Computed values

According to RPBE, the (010) face of Sn₂AgAs₃ (#9) has a workfunction of 4.54 eV.

According to r2SCAN+rVV10, the (103) face of TaLi₂O₃ (#71) has a workfunction of 2.37 eV.

At the r²SCAN level, the (101̄0) face of Al₈Pd₆Mg (#148) shows a workfunction of 4.60 eV.

At the r²SCAN level, the (120) surface of Pd13B2 (P-1) shows a workfunction of 5.05 eV.

According to r²SCAN, the (100) face of Pd₅Ta (#12) has a workfunction of 4.52 eV.

At the r²SCAN level, the (110) face of Al₇Zn₅ (#25) shows a workfunction of 4.07 eV.

At the r²SCAN level, the (110) face of InVRu₂ (#123) shows a workfunction of 4.71 eV.

According to r²SCAN, the (0001) face of In₂ZnPt₂ (#164) has a workfunction of 4.25 eV.

At the r2SCAN+rVV10 level, the (10-11) surface of Y2InSe (P63/mmc) shows a workfunction of 3.40 eV.

At the r²SCAN level, the (314) face of Ru₄TaSc₃ (#139) shows a workfunction of 3.62 eV.

According to r²SCAN, the (110) surface of NdPtAl3 (I4mm) has a workfunction of 3.94 eV.

At the r²SCAN level, the (112) face of Cd₂PdLa (#63) shows a workfunction of 3.58 eV.

According to r²SCAN, the (010) face of Mo₃W₂Si₃ (#72) has a workfunction of 4.06 eV.

At the r²SCAN level, the (10-11) surface of AlB2-type ZrB2 (P6/mmm) shows a workfunction of 4.09 eV. When ZrB2 (P6/mmm) is measured, the work function is 3.7 eV (probably effective work function, type uncertain, thermionic emission).

At the r²SCAN level, the (112) face of Al₂Pt₂La (#139) shows a workfunction of 3.85 eV.

According to r²SCAN, the (11-20) surface of Zr2NiAl3 (R-3m) has a workfunction of 4.17 eV.

At the GGA-PBEsol level, the (113) surface of CeZrIn6 (P4/mmm) shows a workfunction of 3.80 eV.

At the GGA-PBEsol level, the (100) face of B2 IrSc (#221) shows a workfunction of 3.90 eV.

At the r2SCAN+rVV10 level, the (101̄3) face of Ni₂ZrCaAs₂ (#194) (no spin) shows a workfunction of 3.68 eV.

According to r2SCAN+rVV10, the (210) surface of half-Heusler NbCoSb (F-43m) has a workfunction of 4.19 eV.

According to r²SCAN, the (110) surface of TbPd2Sn (Fm-3m) has a workfunction of 3.41 eV.

According to GGA-PBEsol, the (10-11) surface of Zr3Ti2Si3 (P63/mcm) has a workfunction of 3.43 eV.

According to r²SCAN, the (001) face of Al₄FeLa (#51) has a workfunction of 3.11 eV.

At the GGA-PBEsol level, the (0001) surface of Ti2AsTe2 (R-3m) shows a workfunction of 4.95 eV.

At the r²SCAN level, the (210) face of Sn₂Pd₄Ca (#136) shows a workfunction of 3.63 eV.

At the r²SCAN level, the (105) face of RhYGe₂ (#71) shows a workfunction of 4.12 eV.

At the r²SCAN level, the (001) face of W₃NbTa₆ (#11) shows a workfunction of 3.88 eV.

At the r²SCAN level, the (201) face of Cu₄Ba₃Sb₄ (#12) shows a workfunction of 2.85 eV.

According to r²SCAN, the (111) surface of Y12Ni6Tl (Im-3) has a workfunction of 3.33 eV.

According to r²SCAN, the (201) surface of TaNb2Si2 (P4/mbm) has a workfunction of 4.52 eV.

According to GGA-PBEsol, the (110) face of PdNiTe (#62) (no spin) has a workfunction of 4.69 eV.

According to r²SCAN, the (105) face of Al₄U (#74) has a workfunction of 3.84 eV.